Simulation summary

compound	space group	theory	calculated direct band gap [eV]
In2SnCl4	C2/m	HSE06	2.862